harmonic transition-state theory on rev-vdW-DF2 gives CH₃OH* dissociation to CH₃O* + H* on C₂H₅/Ru(0001) with 5.9 C₂H₅ species/nm² (1.02 nm² cell) (remark: this method missed its lab check on clean surfaces' barriers) a log10 of the forward rate constant in s⁻¹ at 200 °C of 4.5, a log10 of the forward rate constant in s⁻¹ at 300 °C of 5.7, a log10 of the forward rate constant in s⁻¹ at 400 °C of 6.6, a log10 of the reverse reaction rate per site in s⁻¹ at unit coverages and 300 °C of 4.4 and a base-10 logarithm of the reaction probability per incident gas molecule at 300 °C, if not blocked by the layer of -7.2.
harmonic transition-state theory on RPBE//rev-vdW-DF2 gives the dissociation of adsorbed MoO₂I₂ into adsorbed MoO₂I and I on O-precovered Mo(321) (10.8 O atoms per nm²) (1.11 nm² cell) (remark: the layer rearranges into a higher form than its reference, and a lower one may exist; it may split as it lands; may be too fast, as any rise to the separated fragments isn't counted) a log10 of the forward rate constant in s⁻¹ at 200 °C of 9.5, a log10 of the forward rate constant in s⁻¹ at 300 °C of 10.0 and a log10 of the forward rate constant in s⁻¹ at 400 °C of 10.4.
harmonic transition-state theory on r²SCAN+rVV10//rev-vdW-DF2 gives Zr(C₂H₅)F₃* → ZrF₃* + C₂H₅* on aluminum-terminated D0₂₃-phase ZrAl₃(110) (remark: the same calculation in rev-vdW-DF2 missed its lab check on barriers) a log10 of the forward rate constant in s⁻¹ at 200 °C of 3.4, a log10 of the forward rate constant in s⁻¹ at 300 °C of 5.2, a log10 of the forward rate constant in s⁻¹ at 400 °C of 6.6 and a log10 of the reverse reaction rate per site in s⁻¹ at unit coverages and 300 °C of 9.6.
harmonic transition-state theory on optB88-vdW//rev-vdW-DF2 predicts that the reaction Si2Cl6* → 2 SiCl3* on Ni/Si-terminated NiSi(111) precovered with 1.9 acac per nm² (1.54 nm² cell, acac: acetylacetonate) (remark: the same calculation in rev-vdW-DF2 missed its lab check on clean surfaces' barriers; DFT didn't follow the whole path; may be too fast, as any rise to the separated fragments isn't counted; further bonds break past the saddle) has a log10 of the forward rate constant in s⁻¹ at 200 °C of 0.4, a log10 of the forward rate constant in s⁻¹ at 300 °C of 2.4, a log10 of the forward rate constant in s⁻¹ at 400 °C of 3.9 and a base-10 logarithm of the reaction probability per incident gas molecule at 300 °C, if not blocked by the layer of -7.4.
harmonic transition-state theory on rev-vdW-DF2 gives the reaction Ru(dmbd)(CO)3* → Ru(CO)3* + dmbd* on Al-terminated RuAl(100) precovered with 1.2 dmbd per nm² (1.61 nm² cell, dmbd: 2,3-dimethylbutadiene) (remark: this method missed its lab check on clean surfaces' barriers; may be too fast, as any rise to the separated fragments isn't counted) a log10 of the forward rate constant in s⁻¹ at 200 °C of 6.5, a log10 of the forward rate constant in s⁻¹ at 300 °C of 7.8 and a log10 of the forward rate constant in s⁻¹ at 400 °C of 8.7.
harmonic transition-state theory on r²SCAN+rVV10//rev-vdW-DF2 predicts that the reaction Al(N(CH3)2)3Cl* → Al(N(CH3)2)2Cl* + N(CH3)2* on Al/Cu-terminated θ-CuAl2(101) (remark: the same calculation in rev-vdW-DF2 missed its lab check on barriers; the surface itself rearranges; the barrier may be too low, as DFT didn't follow the whole path) has a log10 of the forward rate constant in s⁻¹ at 200 °C of 11.6, a log10 of the forward rate constant in s⁻¹ at 300 °C of 11.8, a log10 of the forward rate constant in s⁻¹ at 400 °C of 12.0 and a log10 of the reverse reaction rate per site in s⁻¹ at unit coverages and 300 °C of 4.3.
harmonic transition-state theory on RPBE//rev-vdW-DF2 predicts that the dissociation of Rh(cyclo[CCHCHCHCH])(COD)* into Rh(COD)* and cyclo[CCHCHCHCH]* on the Rh(100) surface (cod: 1,5-cyclooctadiene) (remark: an adsorbate's ring lies on the surface, and has nearly left its metal) has a log10 of the forward rate constant in s⁻¹ at 200 °C of 8.8, a log10 of the forward rate constant in s⁻¹ at 300 °C of 9.6 and a log10 of the forward rate constant in s⁻¹ at 400 °C of 10.1.
harmonic transition-state theory on rev-vdW-DF2 gives dissociation of adsorbed SiFI into SiF* and I* on Si-terminated Mo₅Si₃(110) (remark: this method missed its lab check on barriers) a log10 of the forward rate constant in s⁻¹ at 200 °C of 9.5, a log10 of the forward rate constant in s⁻¹ at 300 °C of 10.0, a log10 of the forward rate constant in s⁻¹ at 400 °C of 10.4 and a log10 of the reverse reaction rate per site in s⁻¹ at unit coverages and 300 °C of 4.9.
harmonic transition-state theory on rev-vdW-DF2 gives the splitting of surface-bound CH₃OH into surface-bound CH₃O and H on the iridium (111) surface already carrying 1.9 ethylcyclopentadienyl ligands per square nanometer (1.61 nm² cell) (remark: this method missed its lab check on clean surfaces' barriers) a log10 of the forward rate constant in s⁻¹ at 200 °C of 6.4, a log10 of the forward rate constant in s⁻¹ at 300 °C of 7.3, a log10 of the forward rate constant in s⁻¹ at 400 °C of 7.9 and a log10 of the reverse reaction rate per site in s⁻¹ at unit coverages and 300 °C of 9.4.
harmonic transition-state theory on optB88-vdW//rev-vdW-DF2 predicts that the cleavage of adsorbed SiH₃N(CH₃)₂ to adsorbed SiH₂N(CH₃)₂ plus adsorbed H on Ru/Si-terminated CsCl-type RuSi(110) precovered to 3.1 PF₃ per nm² (0.97 nm² cell) (remark: the same calculation in rev-vdW-DF2 missed its lab check on clean surfaces' barriers; may be too fast, as any rise to the separated fragments isn't counted) has a log10 of the forward rate constant in s⁻¹ at 200 °C of 11.3, a log10 of the forward rate constant in s⁻¹ at 300 °C of 11.7, a log10 of the forward rate constant in s⁻¹ at 400 °C of 12.0 and a base-10 logarithm of the reaction probability per incident gas molecule at 300 °C, if not blocked by the layer of 0.0.
harmonic transition-state theory on RPBE//rev-vdW-DF2 gives SiH₂I₂(ads) → SiH₂I(ads) + I(ads) on Si-terminated tetragonal MoSi₂(112), C₆H₆-precovered at 1.8 nm⁻² (1.65 nm² cell) (remark: the reactant is unbound in this method, so this means little) a log10 of the forward rate constant in s⁻¹ at 200 °C of 9.9, a log10 of the forward rate constant in s⁻¹ at 300 °C of 10.3 and a log10 of the forward rate constant in s⁻¹ at 400 °C of 10.6.
harmonic transition-state theory on RPBE//rev-vdW-DF2 gives adsorbed SiI₃OCH(CH₃)₂ splitting into adsorbed CH₃CH(CH₃)O and SiI₃ on the C54-TiSi₂(131) slab (Si/Ti-terminated, axes a < b < c) (remark: an adsorbate has partly split; it probably has a faster way to split) a log10 of the forward rate constant in s⁻¹ at 200 °C of 9.0, a log10 of the forward rate constant in s⁻¹ at 300 °C of 9.8 and a log10 of the forward rate constant in s⁻¹ at 400 °C of 10.3.
harmonic transition-state theory on optB88-vdW//rev-vdW-DF2 gives the reaction iPr-amd* → CH3CH(CH3)NC(CH2)NCH(CH3)CH3* + H* on Co/Si-terminated CoSi2(110) (iPr-amd: N,N'-diisopropylacetamidinate) (remark: the same calculation in rev-vdW-DF2 missed its lab check on barriers) a log10 of the forward rate constant in s⁻¹ at 200 °C of 2.0, a log10 of the forward rate constant in s⁻¹ at 300 °C of 3.8, a log10 of the forward rate constant in s⁻¹ at 400 °C of 5.1 and a log10 of the reverse reaction rate per site in s⁻¹ at unit coverages and 300 °C of 7.3.
harmonic transition-state theory on optB88-vdW//rev-vdW-DF2 predicts that the reaction Hf(N(CH3)2)2Cp(NH)* → Hf(N(CH3)2)2(Cp)* + NH* on Hf/N-terminated HfN(100) (remark: the same calculation in rev-vdW-DF2 missed its lab check on barriers; the barrier may be far too high, as the path may not begin at the reactant's lowest pose; only an estimate, as no saddle converged) has a log10 of the forward rate constant in s⁻¹ at 200 °C of -5.4, a log10 of the forward rate constant in s⁻¹ at 300 °C of -2.1, a log10 of the forward rate constant in s⁻¹ at 400 °C of 0.2 and a log10 of the reverse reaction rate per site in s⁻¹ at unit coverages and 300 °C of 8.6.
harmonic transition-state theory on rev-vdW-DF2 predicts that CH₃CH₂CH₃(ads) → CH₃CH₂CH₂(ads) + H(ads) on the Pt(111) surface (remark: this method missed its lab check on barriers) has a log10 of the forward rate constant in s⁻¹ at 200 °C of 6.4, a log10 of the forward rate constant in s⁻¹ at 300 °C of 7.4, a log10 of the forward rate constant in s⁻¹ at 400 °C of 8.1, a log10 of the reverse reaction rate per site in s⁻¹ at unit coverages and 300 °C of 6.3 and a base-10 logarithm of the reactive sticking coefficient at 300 °C of -4.1.
harmonic transition-state theory on r²SCAN+rVV10//rev-vdW-DF2 predicts that the reaction Ni(CH₂CHCH₂)₂* + H* → Ni(CH₂CHCH₂)* + CH₃CHCH₂* on Al-terminated Ni₂Al₃(101̄1) (remark: the same calculation in rev-vdW-DF2 missed its lab check on barriers; a lower path, on which other bonds change too, may exist; an earlier saddle may be higher) has a log10 k_fwd (s⁻¹ per site, unit coverages) at 200 °C of -1.3, a log10 k_fwd (s⁻¹ per site, unit coverages) at 300 °C of 1.2, a log10 k_fwd (s⁻¹ per site, unit coverages) at 400 °C of 2.9 and a log10 of the reverse reaction rate per site in s⁻¹ at unit coverages and 300 °C of -5.2.
harmonic transition-state theory on optB88-vdW//rev-vdW-DF2 predicts that the reaction AlH2(iPr-amd)* → AlH(iPr-amd)* + H* on Al-terminated NiAl(100) (iPr-amd: N,N'-diisopropylacetamidinate) (remark: the same calculation in rev-vdW-DF2 missed its lab check on barriers; the barrier may be far too high, as the path may not begin at the reactant's lowest pose) has a log10 of the forward rate constant in s⁻¹ at 200 °C of 7.7, a log10 of the forward rate constant in s⁻¹ at 300 °C of 8.7, a log10 of the forward rate constant in s⁻¹ at 400 °C of 9.4, a log10 of the reverse reaction rate per site in s⁻¹ at unit coverages and 300 °C of 6.5 and a base-10 logarithm of the reactive sticking coefficient at 300 °C of 0.0.
harmonic transition-state theory on optB88-vdW//rev-vdW-DF2 gives the reaction SiH₃Cl* → SiH₃* + Cl* on Si-terminated TaSi₂(101̄2) precovered with 7.9 CH₃O per nm² (1.53 nm² cell) (remark: the same calculation in rev-vdW-DF2 missed its lab check on clean surfaces' barriers; the surface itself rearranges; an adsorbed state may be short-lived; it may split as it lands; the layer has a lower arrangement that the search missed; the search may have missed a lower arrangement of the layer; may include a further rebuilding of the surface; no saddle, and the path may rise further) a log10 of the forward rate constant in s⁻¹ at 200 °C of 9.2, a log10 of the forward rate constant in s⁻¹ at 300 °C of 9.8 and a log10 of the forward rate constant in s⁻¹ at 400 °C of 10.3.
harmonic transition-state theory on rev-vdW-DF2 gives the reaction SiH3Cl* → SiH2Cl* + H* on Si-terminated MnP-type RhSi(011) (axes b < a < c) precovered with 4.4 PF3 per nm² (1.58 nm² cell) (remark: this method missed its lab check on clean surfaces' barriers; an adsorbed state may be short-lived) a log10 of the forward rate constant in s⁻¹ at 200 °C of 9.4, a log10 of the forward rate constant in s⁻¹ at 300 °C of 9.7 and a log10 of the forward rate constant in s⁻¹ at 400 °C of 9.8.
harmonic transition-state theory on RPBE//rev-vdW-DF2 gives HI* → H* + I* on IrAl(110) (Al/Ir-terminated) with 4.9 I/nm² preadsorbed (1.02 nm² cell) (remark: the reactant is unbound in this method, so this means little) a log10 of the forward rate constant in s⁻¹ at 200 °C of 11.4, a log10 of the forward rate constant in s⁻¹ at 300 °C of 11.7 and a log10 of the forward rate constant in s⁻¹ at 400 °C of 11.9.
harmonic transition-state theory on RPBE//rev-vdW-DF2 predicts that the step SiCl₄* → SiCl₃* + Cl* on Cl-precovered CoSi(100) (Co/Si termination, 6.8 Cl nm⁻²) (1.17 nm² cell) (remark: the surface itself rearranges; the layer rearranges into a higher form than its reference, and a lower one may exist; DFT didn't follow the whole path; may be too fast, as any rise to the separated fragments isn't counted; the reactant is unbound in this method, so this means little) has a log10 of the forward rate constant in s⁻¹ at 200 °C of -23.5, a log10 of the forward rate constant in s⁻¹ at 300 °C of -17.5 and a log10 of the forward rate constant in s⁻¹ at 400 °C of -13.2.
harmonic transition-state theory on optB88-vdW//rev-vdW-DF2 gives the reaction Al(dmap)Cl* → Al(dmap)* + Cl* on Al/Cu-terminated η2-CuAl(001) (axes b < c < a) (dmap: 1-dimethylamino-2-propoxide) (remark: the same calculation in rev-vdW-DF2 missed its lab check on barriers; the saddle has no imaginary mode on a rigid slab) a log10 of the forward rate constant in s⁻¹ at 200 °C of 7.7, a log10 of the forward rate constant in s⁻¹ at 300 °C of 8.5, a log10 of the forward rate constant in s⁻¹ at 400 °C of 9.1 and a log10 of the reverse reaction rate per site in s⁻¹ at unit coverages and 300 °C of 9.6.
harmonic transition-state theory on optB88-vdW//rev-vdW-DF2 predicts that the reaction SiCl4* → SiCl3* + Cl* on Ni-terminated δ-Ni2Si(100) (axes b < a < c) precovered with 2.9 CH2CHCH2 per nm² (1.05 nm² cell) (remark: the same calculation in rev-vdW-DF2 missed its lab check on clean surfaces' barriers; the layer rearranges into a higher form than its reference, and a lower one may exist; may be too fast, as any rise to the separated fragments isn't counted) has a log10 of the forward rate constant in s⁻¹ at 200 °C of 1.0, a log10 of the forward rate constant in s⁻¹ at 300 °C of 2.9, a log10 of the forward rate constant in s⁻¹ at 400 °C of 4.2 and a base-10 logarithm of the reaction probability per incident gas molecule at 300 °C, if not blocked by the layer of -7.5.
harmonic transition-state theory on rev-vdW-DF2 predicts that HfBr₄* + SiI₃* → HfBr₃* + SiBrI₃* on the Si-terminated HfSi(210) surface, Miller indices referred to axes b < c < a (remark: this method missed its lab check on barriers; an adsorbate has partly split; close to its periodic image, so may depend on the cell's size; only an estimate, as no saddle converged; a reactant or product has no intact minimum) has a log10 k_fwd (s⁻¹ per site, unit coverages) at 200 °C of 7.3, a log10 k_fwd (s⁻¹ per site, unit coverages) at 300 °C of 8.3 and a log10 k_fwd (s⁻¹ per site, unit coverages) at 400 °C of 8.9.